Within DFT-HSE06, interstitial Cr in diamond cubic Si (Fd-3m) (charge +1, spin 5/2, about Td symmetry, nucleus: Cr with 10 Si at 2.47 to 2.76 Å, part of the defect and with the most spin) (remark: transition-metal guests' couplings missed their lab check; the orbital term is left out, and may be large) is found to have a ⁵³Cr isotropic hyperfine parameter a of 17.8 MHz and an anisotropic hyperfine constant b of ⁵³Cr (A∥ = a + 2b) of 0.00 MHz. (CH3)2NNH2 adsorbed on the N/Ti-terminated TiN(100) surface was studied in rev-vdW-DF2 (remark: this method missed its lab check on binding energies), where its harmonic-oscillator adsorption free energy at 10 Pa, 200 °C equals 0.23 eV, its harmonic-oscillator adsorption free energy at 10 Pa, 300 °C equals 0.50 eV and its harmonic-oscillator adsorption free energy at 10 Pa, 400 °C equals 0.77 eV. Within DFT-r2SCAN, interstitial H in non-crystalline Ga2O3 (mean over sites) (remark: a learned potential made the glass; not checked against measurements; some of its traps are shallow in r2SCAN, and may ionise in a larger cell) is found to have an energy difference at charge -1 (hydroxyl next to two trapped electrons minus hydride) of -0.13 eV. A surface Al atom (bonded to 3 O, and to O of the adsorbate; 0.1 Å above the adsorbate-free surface's top heavy atom; one of 3 alike) beside intact adsorbed W(CO)6 on clean α-Al2O3(0001) (coverage 0.73 per nm²) was studied in PBEsol ΔSCF on r²SCAN+rVV10 geometries (remark: its lab check passed, but had no case like this; its calibration, in a metal, may not carry over), where its Al 2p3/2 binding energy (referenced to the vacuum level of the adsorbate-free surface, calibrated to one measured line) equals 78.80 eV. Within DFT-HSE06, the O_i defect in 4H-SiC (4H polytype, charge -1, spin 1/2, about Cs symmetry, nucleus: C with 4 Si at 1.82 to 1.88 Å, 1.88 Å from the atom with the most spin) (remark: this charge is never the stable one; probably depends on the cell's size; rough, as it's sensitive to the k-mesh) is found to have a smallest-magnitude principal value of the ¹³C hyperfine tensor of 25.2 MHz, an intermediate-magnitude principal value of the ¹³C hyperfine tensor of 25.4 MHz, an A(¹³C) principal value (largest in magnitude) of 30.9 MHz and a core polarisation term of the ¹³C isotropic HFCC of -0.68 MHz. A Zr atom (bonded to 4 O) of gaseous tetraethoxozirconium (Zr(OEt)4) (isolated molecule) was studied in r²SCAN on r²SCAN+rVV10 geometries, where its net Bader charge of the zirconium atom in the ground state equals 2.60 e and its Bader charge on core-ionised Zr, counting the hole's positive charge equals 2.64 e. the second intermediate in the aqueous cleavage of the Si-O bond of Si(OH)3-OAl(OH)3⁻ (a cluster model of a silicate of Al) by H3PO4 (3 further explicit waters, etchant at 1 mol/L, associative path; at this point: adduct) was studied in ωB97M-V/SMD//B3LYP-D4, where its Wiberg bond order between the central Si and the leaving O equals 0.35, its IAO net charge q(Si) of the central atom equals 1.88 e and its leaving-oxygen IAO charge equals -0.89 e. Within r²SCAN+rVV10, TiCl4 adsorbed on a full inhibitor layer of bis(dimethylamino)dimethylsilane (bound by SiMe2(NMe2)2 + H* → SiC4H12N* + C2H7N; 2.0 per nm²), less one molecule per cell, on a-TiO2 with a surface OH coverage of 4.1 per nm² (1.46 nm² cell) (remark: one patch of a glass that a learned potential made) is found to have a shortest Cl–H distance between the molecule and the surface (Cl in the molecule, H in the surface) of 2.34 angstrom, a shortest Cl–Ti distance between the molecule and the surface (Cl in the molecule, Ti in the surface) of 2.48 angstrom, a shortest Ti–O distance between the molecule and the surface (Ti in the molecule, O in the surface) of 1.86 angstrom, a z(Ti, precursor) − z(top heavy atom, undisturbed layer) of -0.9 angstrom and an adsorbate net charge from Bader analysis of -0.12 e. A Ga atom (neighbours O at 1.85, 1.87 and 1.89 Å; H at 1.63 Å; nearest metal Ga at 2.81 Å; 1.63 Å from the defect) at an O vacancy holding one H (charge +1; as H on metal; the missing O was bonded to 1 Ga and 2 Zn; nearest metals Ga at 1.8 Å, Zn at 2.1 Å, Zn at 2.8 Å, In at 3.1 Å and Ga at 3.7 Å) in low-density a-InGaZnO4 model with ρ = 4.75 g·cm⁻³ was studied in LAK on r²SCAN geometries (remark: such values missed their lab check; a learned potential made the glass; the sign means little, as η is near 1), where its ⁷¹Ga NMR quadrupolar coupling parameter C_Q equals 18.0 MHz and its EFG asymmetry parameter η equals 0.90. Within DFT-PBEsol, the band of the symmetric N-H stretch of hydrogen-bonded NH2 bonded to Si (one mode per cell) at the reacting site before the step N-MoCl4* + NH3 → N-MoCl3(NH2)* + HCl (earlier: MoCl5 binds at N-H and loses Cl as HCl; one surface proton had also moved) on β-Si3N4(0001) covered with NH2 (6.0 nm⁻²) and NH (6.0 nm⁻²) (1.5 nm² cell) (remark: such values missed their lab check in r2SCAN+rVV10) is found to have a harmonic normal-mode frequency of 3315 cm-1. Si-doped GaAs (F-43m, 8.1×10²⁰ cm⁻³, 3.7% of As sites substituted) (periodic array of neutral dopants, at the undoped r2SCAN lattice, no spin-orbit coupling) was studied in LAK on r²SCAN geometries (remark: not checked against measurements), where its energy separation of the L valley from the lowest conduction band minimum in the undoped crystal equals 0.272 eV and its change in L-valley energy upon doping, measured from the conduction band edge equals -0.016 eV. Within DFT-r2SCAN, C on Cd's site in zinc-blende CdS (F-43m) is found to have a Bader charge on C for defect charge state q = +2 of -0.41 e, a Bader charge on C for defect charge state q = +1 of -0.30 e and a Bader charge on C for defect charge state q = 0 of -0.53 e.